Simulation summary

In_Zn in ZnCuPdLa [R3m] (1 out of 8) was studied in HSE06 hybrid DFT, where its ΔE_sub equals -0.13 eV. Within rev-vdW-DF2, Pb6Se2SBr6 [C2/m] (remark: doubtful: it relaxed to a cell whose proportions differ from the given one's by over 8%) is found to have a formation energy per atom of -0.91 eV per atom. Within DFT (PBEsol), the (010) surface of Ga3BNAs3 [Cm] (9.1 Å film) is found to have an E_vac − E_VBM of 4.91 eV. Ru_Sb (6-fold site) in Sb4Te3 [R-3m] (1 out of 16) was studied in HSE06 hybrid DFT, where its calculated energy gap between occupied and unoccupied states equals 0.000 eV. SnY3Te2 [Immm] was studied in PET-OMat-S (machine-learned potential), where its incompressibility equals 57 GPa. Within DFT-LDA, Au_Ge in GeClBr [Pmn21] (1 out of 8) (remark: doubtful: it includes the strain energy of another functional's geometry) is found to have a ΔE_sub of 2.20 eV. Within r2SCAN meta-GGA, a zirconium monogermanide(010) slab [Cmcm] (10.1 Å thick) is found to have a mean nearest-neighbour distance of 2.739 Å, a geometric slab thickness excluding atomic radii of 7.709 Å and a shortest interatomic distance of 2.723 Å. a SnPb3Se3Te(110) slab [P4mm] (15.7 Å thick) was studied in SOGGA, where its calculated smallest direct gap equals 0.242 eV. V3SrO8 [C2/m] was studied in DFT (PBEsol), where its calculated energy gap equals 0.00 eV. Within PBEsol+DMFT, a CoMn3(110) slab [Fm-3m] (6.0 Å thick) is found to have a maximum long-time d-shell magnetic moment in the paramagnetic phase of 3.818 Bohr magnetons and a maximum short-time (τ = 0) d-shell moment of 3.903 Bohr magnetons. Within DFT (PBEsol), the (10-10) surface of LaY2In6 [P6/mmm] (14.7 Å film) is found to have a γ_surf of 0.80 J/m2. Within HSE06 hybrid DFT, Ga4P2SbAs [Pm] is found to have an incompressibility of 75 GPa. Within HSE06 hybrid DFT, an Ir3Ti2Ca(110) slab [P4/mmm] (8.6 Å thick) is found to have an electronic density of states near the Fermi level (within about 0.2 eV) of 0.522 states/eV per atom. B4As3P [P-43m] was studied in r2SCANh, where its strong optical absorption onset E_onset at 10 μm⁻¹ equals 4.039 eV, its power reflection coefficient at 589 nm equals 26.12 %, its optical constant n at 589 nm equals 3.091, its k (589 nm) equals 0.005, its optical constant n at 193 nm equals 5.088 and its k (193 nm) equals 3.631. Ge_Bi in tellurobismuthite (dibismuth tritelluride) (1 out of 14) was studied in r2SCAN+D3(BJ), where its length of lattice vector a equals 4.371 Å, its lattice parameter c equals 31.32 Å, its ⟨dNN⟩ (dopant site, 6-fold coordination) equals 3.074 Å and its ΔV_atom/V_atom equals -1.944 %. Within mBEEF, Au_Pb (site 1 of 4) in Pb7S5Se2 [P-1] (1 out of 14) is found to have a calculated largest eigenvalue gap in the neighborhood of the Fermi level of 0.884 eV and a calculated energy gap between occupied and unoccupied states of 0.000 eV. V_Al^× (4-fold site) in Al3Co2Nb [P4/mmm] (calculated in a cell of 24 atoms) was studied in HSE06 hybrid DFT, where its electronic density of states near the Fermi level (within about 0.4 eV) equals 0.259 states/eV per atom. A slab model of the (100) surface of Pd2YSi2 (~8 Å thick) was studied in r2SCAN meta-GGA, where its calculated energy gap equals 0.00 eV. Within HSE06 hybrid DFT, a (11-20) film of LaAuGe (about 9 Å thick (on the ordered crystal's own axes), with Cu for the outermost Au) is found to have an electronic density of states near the Fermi level (within about 0.2 eV) of 0.395 states/eV per atom. The (101) surface of SrSc2In3 [P4/mmm] (13.8 Å film) was studied in HSE06 hybrid DFT, where its E_vac − EF equals 3.39 eV. Hf_i^× in ZrHfBa2O6 [Fm-3m] (calculated in a cell of 40 atoms) was studied in r2SCAN meta-GGA, where its maximum host-atom displacement Δr_max equals 0.524 Å. Within DFT (PBEsol), a neutral Si vacancy (site 3 of 7) in Ge3Si13 [P1] (32-atom cell, Si-rich) is found to have a formation energy of 3.14 eV. a SrTeF6(100) slab [C2/m] (13.4 Å thick) was studied in DFT-LDA, where its CBM depth below vacuum equals 3.18 eV. Within r2SCAN+SOC, As_i^× in Zr7As4 [P-1] (supercell size: 44 atoms, chemical potential limit: Zr-rich) (remark: doubtful: it includes the strain energy of another functional's geometry) is found to have a formation energy of 4.30 eV. Hf_In^× in InRhFeHf [F-43m] (calculated in a cell of 32 atoms) was studied in r2SCAN meta-GGA, where its mean radial displacement of the defect's first coordination shell (positive outward) equals -0.057 Å and its maximum host-atom displacement Δr_max equals 0.064 Å. a Sn4Ni3(0001) slab [R-3m] (8.7 Å thick) was studied in SevenNet-0 (machine-learned potential), where its γ_surf equals 0.47 J/m2. Within PET-OMAD-S (machine-learned potential), Cd_Zn (next to 4 Hf, 4 Y and 3 Zn) in Zn2Hf3Y2 [R3m] (1 out of 8) is found to have a ΔE_sub of 0.26 eV. Sn2AuAgSc2S8 [Imm2] was studied in HSE06 hybrid DFT, where its V/N equals 22.1 Å³/atom. F_O in La5Si3O [Fmmm] (1 out of 4) was studied in HSE12s (remark: doubtful: the cells may differ in a second way, such as a distortion that only some of them made, so their differences needn't come from the stated change), where its electronic density of states near the Fermi level (within about 0.4 eV) equals 0.686 states/eV per atom. Within r2SCAN meta-GGA, I_S in V2CS [R-3m] (1 out of 7) is found to have an electronic density of states near the Fermi level (within about 0.4 eV) of 0.636 states/eV per atom. Within PBEsol+SOC, InCu2Nd [Fm-3m] is found to have an electronic density of states near the Fermi level (within about 0.2 eV) of 1.757 states/eV per atom, a largest local magnetic moment (spin contribution) of 2.927 Bohr magnetons and a largest absolute orbital contribution to an atom's magnetic moment of 2.509 Bohr magnetons. O_i^× in RhAg2Cl6 [R-3] (calculated in a cell of 36 atoms) was studied in HSE06+D3(BJ), where its electronic density of states near the Fermi level (within about 0.4 eV) equals 0.497 states/eV per atom.